Computed values

reaction Al(CH3CH(CH2)CH3)(CH3O)* → Al(CH3CH(CH2)CH3)* + CH3O* on Al-terminated D023-ZrAl3(110) by harmonic transition-state theory on r²SCAN+rVV10//rev-vdW-DF2 (remark: the same calculation in rev-vdW-DF2 missed its lab check on barriers) -> log10(kf/s⁻¹) at 200 °C 5.6, log10(kf/s⁻¹) at 300 °C 6.7, log10(kf/s⁻¹) at 400 °C 7.6, log10(k_rev/s⁻¹) at 300 °C, per site at unit coverages 8.4
reaction RhCp(CO)2* + H* → Rh(CO)2* + CpH* on Rh(100) by harmonic transition-state theory on r²SCAN+rVV10//rev-vdW-DF2 (remark: the same calculation in rev-vdW-DF2 missed its lab check on barriers; an adsorbate's ring lies on the surface, and has nearly left its metal; the saddle is only one stage's, and another may be higher; DFT didn't follow the whole path) -> log10 of the forward reaction rate per site in s⁻¹ at unit coverages and 200 °C 0.8, log10 of the forward reaction rate per site in s⁻¹ at unit coverages and 300 °C 2.9, log10 of the forward reaction rate per site in s⁻¹ at unit coverages and 400 °C 4.4
I loss from cyclo[CH(SiI3)CHCHCHCH]* to the surface, giving cyclo[CH(SiI2)CHCHCHCH]* + I*, on Co/Si-terminated CoSi2(110) by harmonic transition-state theory on rev-vdW-DF2 (remark: this method missed its lab check on barriers; DFT didn't follow the whole path) -> log10(kf/s⁻¹) at 200 °C 8.1, log10(kf/s⁻¹) at 300 °C 9.0, log10(kf/s⁻¹) at 400 °C 9.6, log10(k_rev/s⁻¹) at 300 °C, per site at unit coverages -3.8, log10 of the reactive uptake coefficient per gas-surface collision at T = 300 °C 0.0
H loss from adsorbed Ni(CH2CHCH2)2 to give Ni(CH2CHCH2)(CH2CHCH)* and H* on Al/Ni-terminated NiAl(110) with 12.8 atoms/nm² of predeposited Al, lateral cell area: 0.94 nm² by harmonic transition-state theory on optB88-vdW//rev-vdW-DF2 (remark: the same calculation in rev-vdW-DF2 missed its lab check on clean surfaces' barriers; the surface itself rearranges; may be too fast, as any rise to the separated fragments isn't counted) -> log10(kf/s⁻¹) at 200 °C 4.1, log10(kf/s⁻¹) at 300 °C 5.6, log10(kf/s⁻¹) at 400 °C 6.7, log10 of the reactive uptake coefficient per gas-surface collision at T = 300 °C 0.0
reaction SiH2I2* → SiH2I* + I* on Si-terminated TaSi2(10-12) precovered with 7.9 CH3O per nm², lateral cell area: 1.53 nm² by harmonic transition-state theory on RPBE//rev-vdW-DF2 (remark: the surface itself rearranges; the layer rearranges into a lower form than its reference; an adsorbed state may be short-lived; it may split as it lands; the layer has a lower arrangement that the search missed; counts from the reactant's rearranged layer; the top may be too high, as its layer is in a higher form than the reactant's; the search may have missed a lower arrangement of the layer; may include a further rebuilding of the surface; the barrier may be far too high, as the top wasn't joined to the reactant; no saddle, as the path falls straight to the products; further bonds break past the saddle; the reactant is unbound in this method, so this means little) -> log10(kf/s⁻¹) at 200 °C -15.9, log10(kf/s⁻¹) at 300 °C -11.1, log10(kf/s⁻¹) at 400 °C -7.8
dissociation of adsorbed Ti(CH3)Cl3 into adsorbed TiCl3 and CH3 on the Si-terminated (111) surface of C54 TiSi2 carrying 17.6 H atoms per nm², lateral cell area: 1.36 nm² by harmonic transition-state theory on RPBE//rev-vdW-DF2 (remark: the surface itself rearranges; the layer rearranges into a higher form than its reference, and a lower one may exist; it may split as it lands; the layer has a lower arrangement that the search missed; the barrier may be far too high, as the path may not begin at the reactant's lowest pose; the search may have missed a lower arrangement of the layer; may include a further rebuilding of the surface; only an estimate, as no saddle converged; may be too fast, as any rise to the separated fragments isn't counted; the reactant is unbound in this method, so this means little) -> log10(kf/s⁻¹) at 200 °C 7.1, log10(kf/s⁻¹) at 300 °C 8.2, log10(kf/s⁻¹) at 400 °C 8.9
reaction RuCp2* → Ru(Cp)* + (Cp)* on Ru(0001) precovered with 7.5 CO per nm², lateral cell area: 1.59 nm² by harmonic transition-state theory on r²SCAN+rVV10//rev-vdW-DF2 (remark: the same calculation in rev-vdW-DF2 missed its lab check on clean surfaces' barriers; DFT didn't follow the whole path; may be too fast, as any rise to the separated fragments isn't counted) -> log10(kf/s⁻¹) at 200 °C 0.7, log10(kf/s⁻¹) at 300 °C 2.8, log10(kf/s⁻¹) at 400 °C 4.3
MoO2Br2(ads) → MoO2Br(ads) + Br(ads) on Mo(110) at an Al precoverage of 14.3 nm⁻², lateral cell area: 1.12 nm² by harmonic transition-state theory on rev-vdW-DF2 (remark: this method missed its lab check on clean surfaces' barriers; an adsorbed state may be short-lived; it may split as it lands; may be too fast, as any rise to the separated fragments isn't counted) -> log10(kf/s⁻¹) at 200 °C 10.7, log10(kf/s⁻¹) at 300 °C 11.0, log10(kf/s⁻¹) at 400 °C 11.3
Al(CH3)Cl2* dissociation to Al(CH3)Cl* + Cl* at the (0001) surface of cobalt by harmonic transition-state theory on rev-vdW-DF2 (remark: this method missed its lab check on barriers; a bond is so stretched that an adsorbate may be little more than its pieces; further bonds break past the saddle) -> log10(kf/s⁻¹) at 200 °C 12.2, log10(kf/s⁻¹) at 300 °C 12.2, log10(kf/s⁻¹) at 400 °C 12.2
the reaction IrCl3* → IrCl2* + Cl* on Ir(111) precovered with 21.3 B per nm², 1.03 nm² cell by harmonic transition-state theory on RPBE//rev-vdW-DF2 (remark: the surface itself rearranges; it may split as it lands; the barrier may be too high, as the path starts above the reactants' lowest state; the saddle has no imaginary mode on a rigid slab; the search may have missed a lower arrangement of the layer; may be too fast, as any rise to the separated fragments isn't counted) -> log10(kf/s⁻¹) at 200 °C 7.8, log10(kf/s⁻¹) at 300 °C 8.6, log10(kf/s⁻¹) at 400 °C 9.2
reaction SiCl* + H* → HCl* + Si* on Si-terminated tetragonal WSi2(112) precovered with 14.5 O per nm², lateral cell area: 1.24 nm² by harmonic transition-state theory on r²SCAN+rVV10//rev-vdW-DF2 (remark: the same calculation in rev-vdW-DF2 missed its lab check on clean surfaces' barriers; the surface itself rearranges; the layer rearranges into a higher form than its reference, and a lower one may exist; the layer rearranges into a lower form than its reference; the layer has a lower arrangement that the search missed; the barrier may be too high, as the path starts above the reactants' lowest state; may include a further rebuilding of the surface; may be too fast, as any rise to the separated fragments isn't counted) -> log10 of the forward reaction rate per site in s⁻¹ at unit coverages and 200 °C -18.9, log10 of the forward reaction rate per site in s⁻¹ at unit coverages and 300 °C -13.3, log10 of the forward reaction rate per site in s⁻¹ at unit coverages and 400 °C -9.4
the reaction MoI4* + SiI3* → MoI3* + SiI4* on Mo/Si-terminated tetragonal MoSi2(110) by harmonic transition-state theory on r²SCAN+rVV10//rev-vdW-DF2 (remark: the same calculation in rev-vdW-DF2 missed its lab check on barriers; close to its periodic image, so may depend on the cell's size; no saddle was found on the path) -> log10 of the forward reaction rate per site in s⁻¹ at unit coverages and 200 °C -1.6, log10 of the forward reaction rate per site in s⁻¹ at unit coverages and 300 °C 1.1, log10 of the forward reaction rate per site in s⁻¹ at unit coverages and 400 °C 3.0, log10(k_rev/s⁻¹) at 300 °C, per site at unit coverages 13.1
reaction Ti(N(CH3)2)2Cl2* → Ti(CH3NCH2)(N(CH3)2)Cl2* + H* on Al-terminated Al3Ti(110) precovered with 8.6 Cl per nm², lateral cell area: 1.4 nm² by harmonic transition-state theory on optB88-vdW//rev-vdW-DF2 (remark: the same calculation in rev-vdW-DF2 missed its lab check on clean surfaces' barriers; the surface itself rearranges; may include a further rebuilding of the surface; the layer is metastable; may be too fast, as any rise to the separated fragments isn't counted) -> log10(kf/s⁻¹) at 200 °C -0.5, log10(kf/s⁻¹) at 300 °C 1.7, log10(kf/s⁻¹) at 400 °C 3.2, log10 of the reactive sticking probability at 300 °C, assuming no blocking by the layer -9.0
Langmuir–Hinshelwood reaction of Ta(CH3)3(NH)Cl2* with H* yielding Ta(CH3)2(NH)Cl2* and CH4* on N-terminated epsilon-TaN(10-11) by harmonic transition-state theory on rev-vdW-DF2 (remark: this method missed its lab check on barriers; the path may rise further; a lower path, on which other bonds change too, may exist; only an estimate, as no saddle converged) -> log10 of the forward reaction rate per site in s⁻¹ at unit coverages and 200 °C -5.0, log10 of the forward reaction rate per site in s⁻¹ at unit coverages and 300 °C -1.7, log10 of the forward reaction rate per site in s⁻¹ at unit coverages and 400 °C 0.7, log10(k_rev/s⁻¹) at 300 °C, per site at unit coverages -10.8
the reaction CH3NCH* → CH3NC* + H* on Ni(111) by harmonic transition-state theory on RPBE//rev-vdW-DF2 -> log10(kf/s⁻¹) at 200 °C 7.6, log10(kf/s⁻¹) at 300 °C 8.7, log10(kf/s⁻¹) at 400 °C 9.5, log10(k_rev/s⁻¹) at 300 °C, per site at unit coverages 2.5
the reaction CH2CHCH2* → CH2CHCH* + H* on Co/Si-terminated CoSi(100) precovered with 13.7 Si per nm², 1.17 nm² cell by harmonic transition-state theory on optB88-vdW//rev-vdW-DF2 (remark: the same calculation in rev-vdW-DF2 missed its lab check on clean surfaces' barriers; the surface itself rearranges; the layer rearranges into a higher form than its reference, and a lower one may exist) -> log10(kf/s⁻¹) at 200 °C -6.2, log10(kf/s⁻¹) at 300 °C -2.8, log10(kf/s⁻¹) at 400 °C -0.3, log10(k_rev/s⁻¹) at 300 °C, per site at unit coverages -4.4
reaction Ti(N(CH3)2)3(Cp)* + H* → Ti(N(CH3)2)3* + CpH* on N/Ti-terminated TiN(100) by harmonic transition-state theory on optB88-vdW//rev-vdW-DF2 (remark: the same calculation in rev-vdW-DF2 missed its lab check on barriers; the path may rise further; a lower path, on which other bonds change too, may exist; only an estimate, as no saddle converged) -> log10 of the forward reaction rate per site in s⁻¹ at unit coverages and 300 °C -2.2, log10 of the forward reaction rate per site in s⁻¹ at unit coverages and 400 °C 0.6
dissociative loss of acac from Al(acac)Cl2* to AlCl2* and acac* on the Al-terminated Ni2Al3(10-11) face, acac: acetylacetonate by harmonic transition-state theory on RPBE//rev-vdW-DF2 (remark: DFT didn't follow the whole path) -> log10(kf/s⁻¹) at 200 °C 3.1, log10(kf/s⁻¹) at 300 °C 4.9, log10(kf/s⁻¹) at 400 °C 6.2, log10(k_rev/s⁻¹) at 300 °C, per site at unit coverages 5.9, log10 of the reactive uptake coefficient per gas-surface collision at T = 300 °C -5.9
reaction Al(dmap)Cl* → AlCl* + dmap* on Al/Cu-terminated η2-CuAl(001) (axes b < c < a), dmap: 1-dimethylamino-2-propoxide by harmonic transition-state theory on r²SCAN+rVV10//rev-vdW-DF2 (remark: the same calculation in rev-vdW-DF2 missed its lab check on barriers; DFT didn't follow the whole path) -> log10(kf/s⁻¹) at 200 °C -3.3, log10(kf/s⁻¹) at 300 °C -0.5, log10(kf/s⁻¹) at 400 °C 1.6, log10(k_rev/s⁻¹) at 300 °C, per site at unit coverages 6.0
Hf(NH)F* + H* -> Hf(NH)* + HF* on Hf/N-terminated HfN (100) by harmonic transition-state theory on RPBE//rev-vdW-DF2 (remark: freeing the products takes more than this barrier; the path's real top is probably higher; a lower minimum lies just before the saddle; only an estimate, as no saddle converged; a reactant or product has no intact minimum) -> log10 of the forward reaction rate per site in s⁻¹ at unit coverages and 200 °C -17.9, log10 of the forward reaction rate per site in s⁻¹ at unit coverages and 300 °C -12.5, log10 of the forward reaction rate per site in s⁻¹ at unit coverages and 400 °C -8.6
loss of one I atom from adsorbed SiCl2I to the surface, forming SiCl2* and I*, on Si-terminated Mo5Si3(110) by harmonic transition-state theory on rev-vdW-DF2 (remark: this method missed its lab check on barriers; the saddle is mainly another motion than the bond's breaking) -> log10(kf/s⁻¹) at 200 °C 10.9, log10(kf/s⁻¹) at 300 °C 11.2, log10(kf/s⁻¹) at 400 °C 11.4, log10(k_rev/s⁻¹) at 300 °C, per site at unit coverages 0.8
I elimination from adsorbed SiH2I2 to adsorbed SiH2I on Si-terminated PtSi(011) (lattice axes b < a < c) carrying 15.8 preadsorbed Si/nm², lateral cell area: 1.58 nm² by harmonic transition-state theory on rev-vdW-DF2 (remark: this method missed its lab check on clean surfaces' barriers; the search may have missed a lower arrangement of the layer) -> log10(kf/s⁻¹) at 200 °C 9.8, log10(kf/s⁻¹) at 300 °C 10.2, log10(kf/s⁻¹) at 400 °C 10.5, log10 of the reactive uptake coefficient per gas-surface collision at T = 300 °C -1.5
reaction Ti(cyclo[CCHCHCHCH])(CH3)2(Cp)* → Ti(CH3)2(Cp)* + cyclo[CCHCHCHCH]* on Si/Ti-terminated Ti5Si3(0001) by harmonic transition-state theory on RPBE//rev-vdW-DF2 (remark: the program warned about an electronic state; an adsorbate's ring lies on the surface, and has nearly left its metal) -> log10(kf/s⁻¹) at 200 °C 1.1, log10(kf/s⁻¹) at 300 °C 3.2, log10(kf/s⁻¹) at 400 °C 4.7
cleavage of adsorbed SiH2I2 to adsorbed SiH2I plus adsorbed I on Ni/Si-terminated NiSi(111) precovered to 1.9 dmap per nm², 1.54 nm² cell, dmap: 1-dimethylamino-2-propoxide by harmonic transition-state theory on r²SCAN+rVV10//rev-vdW-DF2 (remark: the same calculation in rev-vdW-DF2 missed its lab check on clean surfaces' barriers; the layer has a lower arrangement that the search missed) -> log10(kf/s⁻¹) at 200 °C 9.4, log10(kf/s⁻¹) at 300 °C 9.9, log10(kf/s⁻¹) at 400 °C 10.3, log10(k_rev/s⁻¹) at 300 °C, per site at unit coverages -2.5, log10 of the reactive sticking probability at 300 °C, assuming no blocking by the layer 0.0